Simulation summary

formula & system & functional & remark & initial-state In 1s core-level binding energy shift relative to the In average in the defect-free film [eV] & initial-state contribution to the In 1s binding energy shift, referenced to the same atom with no defect present [eV] \\
\hline
a-InGaZnO (In:Ga:Zn = 1:1:4) & In atom (bonded to 5 O; 2.92 Å from the defect) at interstitial H (charge -1; as H on metal; nearest metals Zn at 1.6 Å, Zn at 1.7 Å, In at 2.9 Å, In at 2.9 Å and Zn at 3.0 Å) & r2SCAN & not checked against measurements; a learned potential made the glass; usually not the lowest form at this charge; without the cell's charged background, about 0.2 eV higher per unit of positive charge; with the core hole its sign may differ & 0.34 & 0.25 \\